DFT results

monoclinic Ba$_{2}$YS$_{3}$ (C2/m, no. 12) | r²SCAN+rVV10 | unscreened Drude ħω_p 3.36 eV | energy of the lowest-lying plasmon 1.67 eV | extent of the optically clear region above the plasmon energy 1.85 eV | solar absorptance α$_{s}$ (opaque) 61 % | visible light transmittance of a 10 nm film 96 % | width of the hyperbolic region 0.00 eV
orthorhombic K$_{4}$TlPu$_{3}$O$_{12}$ (Fmmm, no. 69) | r2SCAN meta-GGA | E$_{f}$ -2.35 eV per atom